amorphous InGaZnO4 of low density (5.53 g/cm³), H atom (neighbours Zn at 1.61 Å (which has 3 O), Zn at 1.71 Å (4 O); nearest O at 2.34 and 2.73 Å) at interstitial H (charge -1; as H on metal; nearest metals Zn at 1.6 Å, Zn at 1.7 Å, Zn at 2.9 Å, Zn at 3.1 Å and In at 3.3 Å)
functional: HSE06 on r²SCAN geometries
remark: such values missed their lab check, which had only other elements; a learned potential made the glass; usually not the lowest form at this charge
nuclear quadrupole coupling constant C_Q of ²H: 0.066 MHz
asymmetry parameter of the nuclear quadrupole interaction: 0.56